Ru4RhAl5, (110) film, about 9 Å thick ({310} on the underlying cubic axes)
functional: DFT (PBEsol)
electronic density of states near the Fermi level (within about 0.2 eV): 0.861 states/eV per atom

Pb4S3Te in Fmmm
functional: DFT (r2SCAN)
remark: doubtful: the cell's symmetry or starting geometry may have kept it from a lower structure
calculated E_gap: 0.51 eV

InPdTiMg in P4mm, No. 99
functional: hybrid DFT (HSE06)
electronic density of states near the Fermi level (within about 0.4 eV): 0.496 states/eV per atom

InGa6AlN8 in F-43m, neutral N vacancy (next to 1 Al and 3 Ga), 32-atom cell
functional: hybrid DFT (HSE06)
calculated largest eigenvalue gap in the neighborhood of the Fermi level: 1.767 eV
calculated HOMO-LUMO gap: 0.000 eV